Simulation summary

Ti3In5 [Pmmm]; PBEsol; density of states within about 0.2 eV of the Fermi level 0.626 states/eV per atom; shear modulus (Hill average) 50.94 GPa; Young's modulus (Hill average) 129.7 GPa; Poisson's ratio (Hill average) 0.273; longitudinal speed of sound in a polycrystal 4.614 km/s; transverse speed of sound in a polycrystal 2.577 km/s
BaCaCdP2 [Cmc21]; PBEsol; energy of formation -0.98 eV/atom
intermetallic PtRh [P-6m2]; HISS; density of states within about 0.2 eV of the Fermi level 0.834 states/eV per atom; mean Fermi velocity 6.399 10⁵ m/s
BaAu2GaGe (barium gold gallium germanide) [I-4m2], (110) plane strained biaxially by -0.75%; PBEsol; density of states within about 0.2 eV of the Fermi level 0.461 states/eV per atom; energy relative to the unstrained cell 0.557 meV/atom; mean in-plane stress, positive in tension -0.534 GPa
Mg2HgO3 (magnesium mercury oxide) [P4_2/mmc]; r2SCAN (remark: doubtful); hole mass (harmonic mean over directions) 1.072 m_e
SrTiSi2O7 [Cmcm]; r2SCAN+D3(BJ)-ATM; volume 12.3 Å³/atom
intermetallic NbFeIrNi [P2/m]; SevenNet-l3i5 (machine-learned potential); highest zone-centre vibration of the computed cell 238.0 cm⁻¹
Ti2IrN (titanium iridium nitride) [R-3m]; WC; density of states within about 0.2 eV of the Fermi level 0.719 states/eV per atom; mean Fermi velocity 3.692 10⁵ m/s
ScZrIn [I4mm]; r2SCAN; lowest optical phonon at the zone centre (negative if imaginary) 128.3 cm⁻¹
CdIn2PbCl6 [R3]; PBEsol; hole mass (harmonic mean over directions) 3.108 m_e; shear modulus (Hill average) 5.77 GPa; Young's modulus (Hill average) 16.04 GPa; elastic constant C11 38.93 GPa; elastic constant C12 29.57 GPa
ordered TlCd0.5Zn0.5F3 [P4/mmm]; optB88-vdW; volume 15.9 Å³/atom
ordered RaBa0.5Sr1.5Se3 [Cm]; PET-MAD-S 1.6 (machine-learned potential); energy of formation -2.32 eV/atom